Simulation summary

Within GFN1-xTB (tight binding), Al2PAs in R3m (biaxial ε∥ = -2.4%, (10-10) plane) is found to have an E_strain of 10.08 meV per atom and an average in-plane stress (tensile positive) of -3.201 GPa.

CaZnV2O7 in C2 was studied in r2SCAN, where its hole conductivity effective mass (directional harmonic mean) equals 2.397 mₑ, its Hill shear modulus equals 26.93 GPa, its Young's modulus E in the Hill approximation equals 73.58 GPa, its isotropic Poisson ratio (VRH) equals 0.366 and its longitudinal sound velocity vl (polycrystalline) equals 5.895 km/s.

Sc3VCo4 in R-3m was studied in SevenNet-0 (machine-learned potential), where its Hill shear modulus equals 33.11 GPa, its Young's modulus E in the Hill approximation equals 92.56 GPa, its C11 equals 209.5 GPa, its C12 equals 145.0 GPa, its C13 equals 116.3 GPa and its C33 equals 191.6 GPa.

Within PBEsol, MnNi2 in P2_1/m ([100] axis strained uniaxially by -1.5%) is found to have a density of states within about 0.4 eV of the Fermi energy of 1.283 states/eV per atom, a largest local magnetic moment (spin contribution) of 2.679 μ_B, an E_strain of 2.038 meV per atom and an axial stress under uniaxial loading (tensile positive) of -3.931 GPa.

Within PET-OMat-S (machine-learned potential), PtPbH6 in R-3m is found to have a bulk modulus of 38 GPa.

Within HSE06, AgTeS2 in Pmn2_1 (pressure: 3 GPa) is found to have a mean atomic volume of 23 A^3/atom.

NbPt3S4Se4 in P-6m2 was studied in LAK (remark: doubtful: it includes the strain energy of another functional's geometry), where its formation enthalpy equals -0.1 eV per atom.

Within MS-PBEl, CrB-type YGe is found to have a mean atomic volume of 23 A^3/atom.